Calculated properties

PBEsol (partly with r2SCAN force constants) + T-matrix and Boltzmann transport run on alpha-gallium oxide, Hf atom occupying a Ga lattice site (Hf_Ga), charge +1, no free-carrier scattering, 1e20 defects/cm³, averaged over directions (remark: the same calculation in r2SCAN missed its lab check on dopants that give free carriers; the defect's scattering is probably a little low) finished: reduction of the lattice thermal conductivity at 300 K = 16 %, added thermal resistivity at 300 K = 12 m K/kW
PBEsol (partly with r2SCAN force constants) + T-matrix and Boltzmann transport run on 3C-silicon carbide (F-43m), In atom occupying a Si lattice site (In_Si), charge -1, no free-carrier scattering, 1e20 defects/cm³ (remark: the same calculation in r2SCAN missed its lab check on dopants that give free carriers; the defect's scattering is probably a little low; may not be converged in the phonon mesh; from a small supercell, whose images affect the defect strongly) finished: reduction of the lattice thermal conductivity at 300 K = 60 %, added thermal resistivity at 300 K = 3.1 m K/kW
PBEsol (partly with r2SCAN force constants) + T-matrix and Boltzmann transport run on cubic boron arsenide, Ni atom occupying a B lattice site (Ni_B), charge -1, 2 unpaired electrons, no free-carrier scattering, 1e20 defects/cm³ (remark: the same calculation in r2SCAN missed its lab check on dopants that give free carriers; leaves out scattering by the defect's spin or reorientation; from a small supercell, whose images affect the defect strongly; sensitive to a small gap between the defect's levels) finished: reduction of the lattice thermal conductivity at 300 K = 93 %, added thermal resistivity at 300 K = 10 m K/kW
r2SCAN + T-matrix and Boltzmann transport run on cubic diamond (carbon), substitutional Sc (Sc_C), charge -1, no free-carrier scattering, 1e20 defects/cm³ (remark: this method missed its lab check on dopants that give free carriers; may not be converged in the phonon mesh) finished: reduction of the lattice thermal conductivity at 300 K = 80 %, added thermal resistivity at 300 K = 1.7 m K/kW